Calculations on orthorhombic LiGeB6 [Cmce] with DD-r²SCANH with spin-orbit coupling yield an excess of the least direct gap over the band gap by DD-r2SCANH of 0.52 eV.

Calculations on rhombohedral BeB31ON31 [R3m] with DFT (r2SCAN) yield a bulk modulus of 383 GPa.

Calculations on trigonal Ti6ON2 [P-31m] with DFT (r2SCAN) yield a formation energy of -1.62 eV per atom.

Calculations on rhombohedral ZrPbCa2O6 [R3] with DFT (r2SCAN) yield a formation energy of -2.75 eV per atom.

With DFT (r2SCAN), we obtain for the (100) surface of TmP [Fm-3m] a surface energy of 0.87 J/m².

Calculations on monoclinic V4CuO10 [C2/m] with DFT (r2SCAN) yield a density of 3.94 g/cm³, an energy above competing phases of 7 meV/atom, a cohesive energy of 5.73 eV/atom and a states at Fermi level of 0.18 per eV per atom.

Calculations on monoclinic VBiPbO5 [C2/m] with DFT (r2SCAN) yield a density of 7.45 g/cm³, an energy above competing phases of 9 meV/atom and a cohesive energy of 4.91 eV/atom.

With DFT (r2SCAN), we obtain for ScMnSi [P-62m] a shear modulus of 74 GPa and a Young's modulus of 176 GPa.

Calculations on Rb3MgRh3Sn3O14 [P1] with DFT (r2SCAN) yield a largest atomic moment of 0.37 μB and a magnetisation of 0.00 T.

With r²SCAN+rVV10, we obtain for the (120) surface of CdSiP2 [Pna21] a surface energy of 0.86 J/m².

Calculations on triclinic Nb35MnN18 [P1] with DFT (r2SCAN) yield a largest atomic moment of 3.42 μB, a magnetisation of 0.00 T, a size of the spin polarisation at Fermi level of 0.00 % and a lead of parallel spins over the best other order of -10 meV per magnetic atom.

With r²SCAN+rVV10, we obtain for 1T-TiSe2 [P-3m1] a formation energy of -1.30 eV per atom.